Task: estimate the r2SCAN result for the (11-20) Co₄PdNi surface (space group P3m1) (3.8 Å film).
Answer: density of states within about 0.2 eV of the Fermi level 0.792 states/eV per atom, spin polarisation near the Fermi level -67.36 % and largest spin moment on one atom 2.180 μB

Task: estimate the HSE12s+SOC result for the (001) Hf₂Zr₂N₃ surface (space group C2/m) (10.8 Å film).
Answer: density of states within about 0.2 eV of the Fermi level 0.327 states/eV per atom

Task: estimate the r²SCAN+SOC result for the (10-10) Zr₆CuTe₂ surface (space group P-62m) (13.1 Å film).
Answer: density of states within about 0.2 eV of the Fermi level 1.119 states/eV per atom

Task: estimate the r2SCAN result for the (10-10) MgY₃N surface (space group R-3c) (5.9 Å film).
Answer: density of states within about 0.2 eV of the Fermi level 0.881 states/eV per atom

Task: estimate the PBEsol result for the (110) ZrNbRu₂ surface (space group Fm-3m) (4.5 Å film).
Answer: density of states within about 0.2 eV of the Fermi level 0.885 states/eV per atom

Task: estimate the HSE06 result for the (110) surface of Pd4Te (space group P-421c) (15.2 Å film).
Answer: density of states within about 0.2 eV of the Fermi level 0.489 states/eV per atom

Task: estimate the HSEsol result for Sc₂HfPd₃Ge₃ (space group Amm2).
Answer: density of states within about 0.2 eV of the Fermi level 0.425 states/eV per atom

Q: What does PBEsol give for the (001) surface of MgPd2Ag6 (space group C2/m) (6.0 Å film)?
A: The density of states within about 0.2 eV of the Fermi level is 0.336 states/eV per atom.

Task: estimate the r2SCAN result for the (001) Sr₈Ag surface (space group I4/mmm) (6.6 Å film).
Answer: density of states within about 0.2 eV of the Fermi level 1.129 states/eV per atom

Task: estimate the PBEsol result for the (010) HfZrVN₃ surface (space group Imm2) (4.4 Å film).
Answer: density of states within about 0.2 eV of the Fermi level 0.524 states/eV per atom, spin polarisation near the Fermi level 10.90 % and largest spin moment on one atom 0.853 μB

Task: estimate the HSE06 result for Ru3Pt2Ag (space group Cm).
Answer: density of states within about 0.2 eV of the Fermi level 0.746 states/eV per atom

Q: What does PBEsol give for a (0001)-oriented film of EuHg₃ (about 8 Å thick) (remark: not the ground state; doubtful)?
A: The density of states within about 0.2 eV of the Fermi level is 1.051 states/eV per atom.

Task: estimate the r2SCAN result for the (100) V₃PtN surface (space group C2/m) (4.4 Å film).
Answer: density of states within about 0.2 eV of the Fermi level 0.895 states/eV per atom

Q: What does r2SCAN give for the (11-20) Sc₄InSnC₂ surface (space group P-6m2) (8.3 Å film)?
A: The density of states within about 0.2 eV of the Fermi level is 0.426 states/eV per atom.

Task: estimate the HSE03 result for the (0001) NbNi₃ surface (space group P6₃/mmc) (6.4 Å film).
Answer: density of states within about 0.2 eV of the Fermi level 0.640 states/eV per atom

Q: What does HSE06 give for a (110) film of Ti4CuZn (about 10 Å thick, with Au for the outermost Cu)?
A: The density of states within about 0.2 eV of the Fermi level is 0.381 states/eV per atom, the spin polarisation near the Fermi level is 12.13 % and the largest spin moment on one atom is 1.212 μB.

Task: estimate the HSE06 result for the (110) Hf₅NbFe₄ surface (space group P4/mmm) (8.8 Å film).
Answer: density of states within about 0.2 eV of the Fermi level 0.584 states/eV per atom

Task: estimate the r²SCAN+rVV10 result for CoAg₂Al₂ (space group I4mm).
Answer: density of states within about 0.2 eV of the Fermi level 0.341 states/eV per atom, spin polarisation near the Fermi level -17.13 % and largest spin moment on one atom 1.216 μB

Task: estimate the r2SCAN result for the (101) Ti₄CuBi₂ surface (space group I4/mcm) (6.5 Å film).
Answer: density of states within about 0.2 eV of the Fermi level 1.308 states/eV per atom

Task: estimate the HSE06 result for the (10-10) Zr₃IrGa₅ surface (space group P-62m) (11.5 Å film).
Answer: density of states within about 0.2 eV of the Fermi level 0.180 states/eV per atom

Task: estimate the r2SCAN result for the (110) SrCuMnSe₃ surface (space group Cmcm) (11.2 Å film).
Answer: density of states within about 0.2 eV of the Fermi level 0.360 states/eV per atom, spin polarisation near the Fermi level 94.67 % and largest spin moment on one atom 4.320 μB

Task: estimate the PBEsol result for the (001) Ta₃GeSi₅ surface (space group C2) (6.6 Å film).
Answer: density of states within about 0.2 eV of the Fermi level 0.747 states/eV per atom

Task: estimate the PBEsol result for HfZr₅In₄ (space group P4/mmm).
Answer: density of states within about 0.2 eV of the Fermi level 0.793 states/eV per atom, shear modulus (Hill average) 47.47 GPa, Young's modulus (Hill average) 123.5 GPa, elastic constant C11 168.5 GPa, elastic constant C12 57.49 GPa and elastic constant C13 84.11 GPa

Task: estimate the r2SCAN result for the (001) surface of Co2Ag2Cu (space group C2/m) (16.6 Å film).
Answer: density of states within about 0.2 eV of the Fermi level 0.509 states/eV per atom, spin polarisation near the Fermi level -52.19 % and largest spin moment on one atom 2.045 μB

Task: estimate the EV93 result for the (110) Sc₄O surface (space group Cmce) (5.6 Å film).
Answer: density of states within about 0.2 eV of the Fermi level 1.693 states/eV per atom

Task: estimate the PBEsol result for MnRu₃ (space group Pmmn).
Answer: density of states within about 0.2 eV of the Fermi level 0.915 states/eV per atom

Q: What does optB88-vdW give for the (100) YRu₂GeSi surface (space group I4mm) (4.2 Å film)?
A: The density of states within about 0.2 eV of the Fermi level is 0.894 states/eV per atom.

Q: What does r²SCAN+rVV10 give for the (10-10) ScNiSn surface (space group P-62m) (18.5 Å film)?
A: The density of states within about 0.2 eV of the Fermi level is 0.485 states/eV per atom.

Task: estimate the PBEsol result for the (110) facet of zircon-type yttrium chromate(V) (10.0 Å film).
Answer: density of states within about 0.2 eV of the Fermi level 0.614 states/eV per atom, spin polarisation near the Fermi level 99.45 % and largest spin moment on one atom 1.196 μB

Q: What does PBEsol give for SrAuAs (space group P-6m2)?
A: The density of states within about 0.2 eV of the Fermi level is 0.162 states/eV per atom.

Task: estimate the r2SCAN result for the (110) surface of Y5NiAu4 (space group P4/mmm) (9.9 Å film).
Answer: density of states within about 0.2 eV of the Fermi level 0.808 states/eV per atom

Q: What does HSE06 give for a (001) film of Rh2Ni3 (about 13 Å thick ({110} on the underlying cubic axes))?
A: The density of states within about 0.2 eV of the Fermi level is 0.361 states/eV per atom, the spin polarisation near the Fermi level is -29.59 % and the largest spin moment on one atom is 1.244 μB.